Task: estimate the optB88-vdW//rev-vdW-DF2 result for the reaction MoH2Cp2* → MoH2(cyclo[CCHCHCHCH])(Cp)* + H* on Mo(110) precovered with 11.4 H per nm² (slab cell with a surface area of 1.75 nm²) (remark: the same calculation in rev-vdW-DF2 missed its lab check on clean surfaces' barriers; the barrier may be far too high, as the path may not begin at the reactant's lowest pose; the clean surface's value is doubtful).
Answer: ETS(covered) − ETS(clean), both relative to the gas phase 1.20 eV

Q: What does rev-vdW-DF2 give for the cleavage of HF* to F* + H* on Ru(0001) with a preadsorbed O adlayer of areal density 9.8 nm⁻² (slab cell with a surface area of 1.02 nm²) (remark: this method missed its lab check on clean surfaces' barriers; it binds differently on the clean surface)?
A: The ETS(covered) − ETS(clean), both relative to the gas phase is 0.35 eV.